DFT results

We ran r²SCAN on r²SCAN+rVV10 geometries on an O atom (bonded to C, and to Hf of the surface; accepting an H bond from O) of intact adsorbed hexafluoroacetylacetone (enol) on HfO₂(001) (monoclinic, fluorinated, bridging F: 7.6 nm⁻²) (adsorbed at a surface density of 0.95 × 10¹⁴ per cm²) (remark: one of several forms of this termination; the surface is metastable, as it has a lower form; at best metastable, as a reacted form is lower) and found that its ground-state q_Bader(O) is -1.24 e, its Bader atomic charge q(O) in the core-hole final state, hole charge counted is -0.72 e and its Bader electron gain ΔN of the adsorbate in response to core ionization (overestimates the transferred charge) is 0.23.
We ran r²SCAN ΔSCF on r²SCAN+rVV10 geometries on a Si atom (in Cl3Si; bonded to 3 Cl, and to O of the surface) of reacted SiCl4 (split into Cl3Si (on O) and CH3Cl (with CH3 from the slab, with no bond to the surface)) on (101) surface of α-cristobalite SiO₂ with OCH₃ at a coverage of 4.9 nm⁻² (adsorbed at a surface density of 0.61 × 10¹⁴ per cm²) (remark: not checked against measurements; other products may be lower) and found that its XPS chemical shift of Si 2p3/2 vs. Si bonded to 4 Cl in SiCl₄(g) is -1.60 eV, its initial-state term of ΔEB(Si 2p3/2) relative to Si attached to 4 Cl in SiCl₄ gas is -1.02 eV and its final-state contribution to the Si 2p3/2 core-level shift relative to Si bonded to 4 Cl in gas-phase SiCl₄ is -0.58 eV.
We ran RPBE on the (101̄1)/[12̄10] STGB of close-packed hexagonal Ru (28-site bicrystal supercell, smallest width 2.7 Å, 14 Å between boundaries, stretched along the boundary normal at 0 K with lateral dimensions fixed, 450 eV energy cutoff) (remark: not checked against measurements; usually a few % past an instability) and found that its σ_ideal (peak normal tensile stress) is 35.6 GPa.
We ran rev-vdW-DF2 on a cluster of 5 Al atoms on adsorbate-free Si(100) in the p(2×2) buckled-dimer reconstruction (putative global minimum, unreacted with the surface) (remark: the same calculation in r2SCAN+rVV10 missed its lab check; the flat form isn't level) and found that its Eb/n relative to isolated adatoms (positive = attractive) is 0.52 eV and its reaction energy for cluster(N) → cluster(N−1) + isolated adatom, all adsorbed is 0.72 eV.
We ran r²SCAN on HSE06 geometries on Cu on Zn's site next to Si on Zn's site in wurtzite ZnO in P63mc (charge +2, spin 1/2, about C1 symmetry, nucleus: Cu with 3 O at 1.88 to 1.89 Å, part of the defect and with the most spin) and found that its Voronoi spin population of the atom is 0.649 electrons.